Formula  Space group  Method  Computed min. direct gap [eV]
CsNiO2  Cmce  DFT-r2SCAN  0.80
Mg1 Mn1 Te2  I4̄2d  DFT-PBE  1.76